| Formula | Functional | Hyperbolic window width ΔE [eV] | Chroma | CIE L* | a* | CIE b* | Lowest principal plasma energy [eV] |
|---|---|---|---|---|---|---|---|
| h-N3W2 | DFT (r2SCAN) | 0.00 | 7 | 65 | 2 | -7 | 2.10 |